Computed values

According to DFT-r2SCAN, MoTiHf4Si4 (space group P4/m) has a formation energy of -0.83 eV/atom.

At the RPA@r²SCAN level, VB (space group Pnma) shows a formation energy of -0.84 eV/atom. Measurements on VB (Cmcm) find a formation enthalpy of -138.49 kJ/mol, or -0.71768 eV/atom (298 K).

According to DFT-r2SCAN, IrSbTe (space group Pca2_1) (remark: doubtful: two programs disagree under PBEsol) has a formation energy of -0.50 eV/atom.

According to r²SCAN-L, Na2ThP2 (space group P-3m1) (remark: doubtful: it includes the strain energy of another functional's geometry) has a formation energy of -1.04 eV/atom.

At the PET-OMat-S (machine-learned potential) level, Cu6Pt5Ni3Co2 (space group P1) shows a formation energy of -0.01 eV/atom.

According to DFT (LDA), GaNiLa (space group P6_3/mmc) (remark: doubtful: it includes the strain energy of another functional's geometry) has a formation energy of -0.49 eV/atom.

According to SevenNet-0 (machine-learned potential), In8Cd (space group I4/mmm) has a formation energy of 0.01 eV/atom.

According to WC, CuLa3 (space group Imm2) (remark: doubtful: it includes the strain energy of another functional's geometry) has a formation energy of 0.04 eV/atom.